First-principles data

According to r2SCAN meta-GGA, Ta_Ga in gallium phosphide (neutral defect with 2 unpaired electrons) has a tantalum–phosphorus distance for the 4 closest phosphorus neighbors of 2.42 Å and a harmonic tantalum–phosphorus stretch constant for the 4 closest phosphorus atoms of 10.1 eV/Å².

According to DFT (PBEsol), Ta_In in indium phosphide (neutral defect with 2 unpaired electrons) (remark: from a small supercell, whose images affect the defect strongly) has a tantalum–phosphorus distance for the 4 closest phosphorus neighbors of 2.43 Å and a harmonic tantalum–phosphorus stretch constant for the 4 closest phosphorus atoms of 8.9 eV/Å².